DFT results

r2SCAN meta-GGA predicts that cubic boron arsenide (F4̄3m, no. 216) (sheared along [112̄] on the (111) plane with hydrostatic pressure held at 4 GPa, remaining stresses relaxed, stress and strain referenced to the hydrostatically compressed crystal) has a strain normal to the plane (at 42% shear strain) of 0.8 %, a strain normal to the plane (at 45.5% shear strain) of 0.8 %, a strain normal to the plane (at 49% shear strain) of 0.8 %, a strain normal to the plane (at 52.5% shear strain) of 0.8 % and a strain normal to the plane (at 56% shear strain) of 0.7 %.
r2SCAN meta-GGA predicts that orthorhombic nickel germanide (Pnma, no. 62) (MnP-type, b < a < c, (101)[010] shear, all other stress components relaxed) has a strain normal to the plane (at 1.4% shear strain) of 0.0 %, a strain normal to the plane (at 3.5% shear strain) of 0.1 %, a strain normal to the plane (at 7% shear strain) of 0.4 %, a strain normal to the plane (at 8.8% shear strain) of 0.6 % and a strain normal to the plane (at 10.5% shear strain) of 0.8 %.
r2SCAN meta-GGA predicts that cubic indium arsenide (F4̄3m, no. 216) ((001)[100] shear loading, all other σij = 0) has a strain normal to the plane (at 1.4% shear strain) of 0.0 %, a strain normal to the plane (at 3.5% shear strain) of 0.1 %, a strain normal to the plane (at 7% shear strain) of 0.5 %, a strain normal to the plane (at 10.5% shear strain) of 1.1 %, a strain normal to the plane (at 14% shear strain) of 1.9 % and a strain normal to the plane (at 17.5% shear strain) of 2.9 %.
DFT (PBEsol) predicts that cubic equiatomic iron-cobalt (Pm3̄m, no. 221) ((110)[001] shear loading, all other σij = 0) (remark: past the first instability in PBEsol) has a strain normal to the plane (at 21% shear strain) of 6.4 %, a strain normal to the plane (at 24.5% shear strain) of 8.0 %, a strain normal to the plane (at 28% shear strain) of 9.6 % and a strain normal to the plane (at 31.5% shear strain) of 11.1 %.
r2SCAN meta-GGA predicts that cubic CuBe (Pm3̄m, no. 221) ((110)[11̄1] shear loading, all other σij = 0) (remark: the structure may change to another form before the highest stress) has a strain normal to the plane (at 20.1% shear strain) of 2.5 %, a strain normal to the plane (at 21% shear strain) of 2.6 %, a strain normal to the plane (at 24.5% shear strain) of 3.0 %, a strain normal to the plane (at 26.2% shear strain) of 3.2 % and a strain normal to the plane (at 28% shear strain) of 3.4 %.